Calculated properties

1. KVO2(SO4)·H2O (P2_12_12_1): r²SCAN electron density-of-states effective mass 9.1 m_e, electron effective density of states (Nc) at 300 K 6.9e+20 per cm³, energy distance from the lowest conduction band to the next 0.00 eV, hole mass 7.8 m_e, mdh* 9.8 m_e, effective density of states in the valence band at 300 K 7.7e+20 per cm³
2. brownmillerite Sr2Fe2O5 (Pbcm): r²SCAN+U electron density-of-states effective mass 12 m_e, electron effective density of states (Nc) at 300 K 1.1e+21 per cm³, CB1–CB2 separation within the CBM spin channel 0.00 eV, energy separation to the opposite-spin conduction band minimum 0.01 eV, hole mass 0.74 m_e, mdh* 1.8 m_e
3. Na2CdMoF8 (C2/m): r²SCAN+U electron density-of-states effective mass 22 m_e, electron effective density of states (Nc) at 300 K 2.6e+21 per cm³, CB1–CB2 separation within the CBM spin channel 1.91 eV, energy separation to the opposite-spin conduction band minimum 1.09 eV, hole mass 44 m_e, mdh* 13 m_e
4. CsRhMo2O8 (P-3m1): r²SCAN electron density-of-states effective mass 13 m_e, electron effective density of states (Nc) at 300 K 1.1e+21 per cm³, energy distance from the lowest conduction band to the next 0.07 eV, hole mass 2.6 m_e, mdh* 7.7 m_e, effective density of states in the valence band at 300 K 5.4e+20 per cm³
5. CaCr2Se4 (P2/m): r²SCAN electron density-of-states effective mass 1.0 m_e, electron effective density of states (Nc) at 300 K 2.5e+19 per cm³, CB1–CB2 separation within the CBM spin channel 0.59 eV, energy separation to the opposite-spin conduction band minimum 0.44 eV, hole mass 1.1 m_e, mdh* 0.81 m_e
6. BaMgBe2F8 (C2/m): r²SCAN electron density-of-states effective mass 0.62 m_e, electron effective density of states (Nc) at 300 K 1.2e+19 per cm³, energy distance from the lowest conduction band to the next 1.35 eV, hole mass 4.7 m_e, mdh* 6.5 m_e, effective density of states in the valence band at 300 K 4.1e+20 per cm³
7. La2N2Te (C2/c): r²SCAN electron density-of-states effective mass 0.51 m_e, electron effective density of states (Nc) at 300 K 9e+18 per cm³, energy distance from the lowest conduction band to the next 0.76 eV, hole mass 0.74 m_e, mdh* 3.0 m_e, effective density of states in the valence band at 300 K 1.3e+20 per cm³
8. Cu2ZnO4 (I4_1/a): r²SCAN electron density-of-states effective mass 9.0 m_e, electron effective density of states (Nc) at 300 K 6.7e+20 per cm³, energy distance from the lowest conduction band to the next 0.42 eV, hole mass 7.1 m_e, mdh* 23 m_e, effective density of states in the valence band at 300 K 2.8e+21 per cm³
9. Ag2CuAlO4 (P2/m): r²SCAN electron density-of-states effective mass 1.4 m_e, electron effective density of states (Nc) at 300 K 4.1e+19 per cm³, CB1–CB2 separation within the CBM spin channel 0.67 eV, hole mass 1.4 m_e, mdh* 2.5 m_e, effective density of states in the valence band at 300 K 9.8e+19 per cm³
10. Bi2O(PO4) (C2/c): r²SCAN electron density-of-states effective mass 2.6 m_e, electron effective density of states (Nc) at 300 K 1e+20 per cm³, energy distance from the lowest conduction band to the next 0.15 eV, hole mass 1.5 m_e, mdh* 3.2 m_e, effective density of states in the valence band at 300 K 1.4e+20 per cm³
11. CsTl2AsCl6 (R-3): r²SCAN+rVV10 electron density-of-states effective mass 6.3 m_e, electron effective density of states (Nc) at 300 K 3.9e+20 per cm³, energy distance from the lowest conduction band to the next 0.00 eV, hole mass 3.4 m_e, mdh* 3.1 m_e, effective density of states in the valence band at 300 K 1.4e+20 per cm³
12. CsLiSnSe2 (C2/m): r²SCAN+rVV10 electron density-of-states effective mass 0.40 m_e, electron effective density of states (Nc) at 300 K 6.3e+18 per cm³, energy distance from the lowest conduction band to the next 0.61 eV, hole mass 1.5 m_e, mdh* 2.5 m_e, effective density of states in the valence band at 300 K 1e+20 per cm³